[DFT (PBE)] ZrNbN2 (P-6m2): V/N = 13.4 A^3/atom